{"formula": "iron monoantimonide", "sg": "Cmcm", "xc": "PW91", "DOS near E_F (about ±0.4 eV) [states/eV per atom]": 0.916, "maximum site-projected spin moment [Bohr magnetons]": 2.112}